Calculated properties

Formula	Method	Remark	Result
CH₃CH₂CH₃ adsorbed on tetragonal MoSi₂(110) with mixed Mo/Si termination	rev-vdW-DF2	-	change in zero-point energy upon adsorption -0.01 eV; Bader net charge Q_ads -0.01 e; adsorbate-induced work function change, one adsorbate per 1.25 nm² -0.34 eV; largest harmonic frequency of the adsorbed species 3006 cm-1
H₂ on the (101̄1) surface of ruthenium	rev-vdW-DF2	some starts fell apart, so it may be short-lived	change in zero-point energy upon adsorption 0.08 eV; Bader net charge Q_ads -0.05 e; adsorbate-induced work function change, one adsorbate per 0.93 nm² -0.18 eV; largest harmonic frequency of the adsorbed species 2456 cm-1
MoO2I2 adsorbed on Mo(110)	rev-vdW-DF2	-	change in zero-point energy upon adsorption 0 eV; Bader net charge Q_ads -2.30 e; adsorbate-induced work function change, one adsorbate per 1.12 nm² -0.61 eV; largest harmonic frequency of the adsorbed species 466 cm-1
Si-terminated C54-TiSi₂(111) surface with adsorbed cyclo[CH₂CH₂CH₂CH₂CHCH]	rev-vdW-DF2	-	change in zero-point energy upon adsorption 0.02 eV; Bader net charge Q_ads -1.19 e; adsorbate-induced work function change, one adsorbate per 1.36 nm² -0.47 eV; largest harmonic frequency of the adsorbed species 2968 cm-1